Compound & System & Theory & Remark & Result \\
\hline
clean TiN(100) surface & reaction [C6H5N]H* + Mn(iPr-amd)2 → [C6H5N]Mn(iPr-amd)* + HiPr-amd (Mn(iPr-amd)2 = bis(N,N'-diisopropylacetamidinato)manganese) at a full inhibitor layer of aniline (bound by aniline → C6H6N* + ½ H2; 4.5 per nm²), less one molecule per cell,, 1.78 nm² cell & r2SCAN+rVV10 & an unconfirmed saddle & Bader charge of the reacting H atom at the transition state 0.48 e; Bader charge of the reacting Mn atom at the transition state 1.38 e \\
a-HfO2 slab with 6.7 surface OH per nm² & reaction O-H* + Hf(OiPr)4 → O-Hf(OiPr)3* + iPrOH (Hf(OiPr)4 = tetraisopropoxohafnium), 2.39 nm² cell & r2SCAN+rVV10 & one patch of a glass that a learned potential made & Bader charge of the reacting H atom at the transition state 0.63 e; Bader charge of the reacting Hf atom at the transition state 2.72 e \\
β-Si3N4(0001) (surface coverage per nm²: 6.0 Cl, 6.0 NH) & reaction N-H* + HfCp(NMe2)3 → N-Hf(C5H5)(NMe2)2* + HNMe2 (HfCp(NMe2)3 = (cyclopentadienyl)tris(dimethylamido)hafnium), 1.50 nm² cell & r2SCAN+rVV10 & an unconfirmed saddle & Bader charge of the reacting H atom at the transition state 0.48 e; Bader charge of the reacting Hf atom at the transition state 2.36 e \\